Calculated properties

a shorted capacitor of wurtzite AlN (0001) between Hf(0001) electrodes, 8 cation planes thick, hcp Hf strained to fit the film, single domain by PBEsol in Quantum ESPRESSO on r2SCAN+rVV10 geometries (remark: not checked against measurements; an interface reacted) → out-of-plane electric field in the film (negative if it opposes the polarization) 2.3 MV/cm